Compound, System, Functional, Remark, Na–O distance for the scissile bond (attacked to departing atom) [Å], Separation between the Na under attack and the incoming molecule's O [Å], O(molecule)–H(transferred) distance [Å], Separation between the departing oxygen and the hydrogen being transferred [Å]
vitreous Na₂Si₂O₅, "reaction Na-O + H2O → Na-OH + H-O of one molecule with one Na-O bond, at one 2.48 Å bond picked for a low transition state, with the attacked Na bonded to 4 O, and the leaving O to 1 Si and 3 Na at angles of 96°, 120° and 121° to the bond, with the molecule beside it, before it reacts", r2SCAN+rVV10, a learned potential made the glass; other bonds change too, 2.56, 2.74, 1.02, 1.53